First-principles data

PBEsol on r2SCAN+rVV10 geometries gives an unsupported 6-cation-layer Hf0.5Zr0.5O2 (-111) slab cleaved from the monoclinic P21/c phase (Hf/Zr alternate-plane ordering, clean, 1 Mg-for-Hf substitution and 1 V_O per 44 Å² surface unit cell, dopants in the surface cation plane) (remark: not checked against measurements) a solution energy (taking up rock-salt MgO and giving off monoclinic HfO2) of 0.266 eV per Mg and a change on doping in the vacuum-level step (face near the dopants minus far face) of -0.25 eV. PBEsol on r2SCAN+rVV10 geometries predicts that a freestanding anatase (I41/amd) TiO2 (101) slab with 6 cation layers (2×1 cell, bare, 1 Mg and 1 V_O per 39 Å² cell with Mg substituted for Ti, dopants in the outermost cation layer) (remark: not checked against measurements) has a solution energy (taking up rock-salt MgO and giving off rutile TiO2) of 0.745 eV per Mg and a change on doping in the vacuum-level step (face near the dopants minus far face) of -0.51 eV. LDA on r2SCAN+rVV10 geometries predicts that an unsupported (0001) slab of corundum-type α-Al2O3 (space group R-3c) containing 7 cation layers (hkl referred to a 4.8×4.8×13.0 Å cell, p(2×2) surface cell, clean surfaces, 2 Mg substituting Al and 1 O vacancy per 78 Å², dopants in cation layer 2) (remark: not checked against measurements) has a solution energy (taking up rock-salt MgO and giving off corundum) of 1.487 eV per Mg and a change on doping in the vacuum-level step (face near the dopants minus far face) of -0.10 eV.